Crystal & Method & Work of separation per unit area [J m⁻²] & Shortest film–substrate distance [angstrom] & Interface dipole (ID) [eV] \\
\hline
P6$_{3}$mc InN(10-10) on a F-43m BAs(111)B substrate & r2SCAN+rVV10 & 2.98 & 1.47 & -0.687 \\
I4$_{1}$/a SrWO$_{4}$(001) on a P2/c Lu$_{2}$WO$_{6}$(100) substrate & r2SCAN+rVV10 & 1.22 & 2.17 & 0.124 \\